1. Mg4Zr15O34 [P-1, #2], (1-10) face: r²SCAN VBM depth below vacuum 6.7 eV
2. CaO [Cmmm], (201) surface: r²SCAN VBM depth below vacuum 4.1 eV